Computed values

r²SCAN+rVV10 gives CrGeTe₄ in Imma a mean Bader charge (Cr) of 0.95 e, a mean Bader charge (Ge) of 0.42 e and a mean Bader charge (Te) of -0.34 e. r2SCAN meta-GGA predicts that Ba4IrAg2 in C2/m has a states at the Fermi level of 0.49 per eV per atom.